Calculated properties

According to r2SCAN meta-GGA, Pd in Fm-3m (+1% uniaxial strain along [111]) has a density of states N(E) averaged over approximately EF ± 0.2 eV of 2.075 states/eV per atom, a mean Fermi speed of 2.876 10⁵ m/s, an energy difference ΔE with respect to the unstrained lattice of 0.699 meV atom⁻¹ and a uniaxial stress σ (positive in tension) of 1.606 GPa.
According to GGA-PBEsol, MgCo3O4 in #10 (under uniaxial strain of -3.6% in the [010] direction) has a longest Mg bond length in the first coordination shell of 2.083 Å and a mean transverse normal strain of 1.011 %.
According to MACE-MPA-0+D3(BJ) (machine-learned potential), CdZnIn4O8 in #216 has a V/N of 13.6 Å3/atom.
At the MACE-MPA-0 (machine-learned potential) level, HfZrNb2O8 in Pmm2 (+2.25% biaxial strain in the (001) plane, other dimensions held) shows an energy difference ΔE with respect to the unstrained lattice of 19.66 meV atom⁻¹ and an average in-plane stress (σxx + σyy)/2 (tensile > 0) of 11.87 GPa.